Computed values

Task: estimate the r2SCAN result for Ni₄Cu₅Sn₃ (P3m1).
Answer: theoretical density 9.460 g/cm³, ⟨dNN⟩ 2.559 Å, a 4.224 Å, c 10.32 Å and avg. NN distance at the Sn site (8 neighbors) 2.586 Å